We ran HSE06 on r2SCAN geometries on a Ga atom (with a share of the trapped electrons; neighbours O at 1.90, 1.92 and 1.98 Å; nearest metal In at 2.69 Å; 2.34 Å from the defect) at interstitial H (charge -1; as a hydroxyl; nearest metals Ga at 2.3 Å, In at 2.5 Å, Ga at 2.5 Å, In at 2.6 Å and In at 2.9 Å) in In-Ga-Zn oxide (amorphous, 3:2:1 metal atomic ratio) (remark: such values missed their lab check; a learned potential made the glass; metals trap two of the electrons, and in HSE06 such forms are almost never as stable as charge +1; includes a lasting rearrangement of the glass; the sign means little, as η is near 1) and found that its ⁷¹Ga quadrupolar coupling constant C_Q is 23.9 MHz and its quadrupolar asymmetry is 0.92.